DFT results

* macedonite (PbTiO3), (001) plane strained biaxially by -1%: DFT (PBEsol) energy relative to the unstrained cell 0.555 meV/atom, mean in-plane stress, positive in tension -0.935 GPa
* monoclinic HfO2 (P21/c), (100) plane strained biaxially by -3%: PET-OMat-S (machine-learned potential) energy relative to the unstrained cell 27.63 meV/atom, mean in-plane stress, positive in tension -12.36 GPa
* KCs3BrICl2 (P4/mmm), +3% shear strain between [001] and [100]: PET-OMat-S (machine-learned potential) energy relative to the unstrained cell 0.474 meV/atom, shear stress 0.109 GPa
* tetragonal MoCrNi2 (P4/mmm), (001) plane strained biaxially by +1.2%: PET-MAD-S 1.6 (machine-learned potential) energy relative to the unstrained cell 4.148 meV/atom, mean in-plane stress, positive in tension 4.397 GPa